DFT results

Within HSE06, S1 Sn2 Te1 (Pm, monoclinic) is found to have a calculated band gap of 0.6 eV.

Al4 Ba1 La1 (P6/mmm, hexagonal) was studied in PW91, where its calculated band gap equals 0.0 eV.

A 2D sheet of zirconium nitride bromide (ZrNBr) (two layers, turned 180°, Br over N) was studied in PBE+D3(BJ), where its calculated band gap equals 1.6 eV.

Al1 As2 Ga1 (Pmc21, orthorhombic) was studied in vdW-DF-C09, where its calculated band gap equals 1.1 eV.

Within PBE, Al1 As1 Ga1 P1 (P-4m2, tetragonal) (2 + 2 superlattice) is found to have a calculated band gap of 1.4 eV.

A 2D sheet of tungsten(IV) selenide (WSe2) (two layers, parallel, Se over a hollow) was studied in HSE06@PBE, where its calculated band gap equals 1.9 eV.

Within PBEsol, Ag1 Au1 (P4/nmm, tetragonal) (2 + 2 superlattice) is found to have a calculated band gap of 0.0 eV.

HfZrO4 (I-4m2) (1 + 1 superlattice) was studied in PBE0@PBE, where its calculated band gap equals 6.7 eV.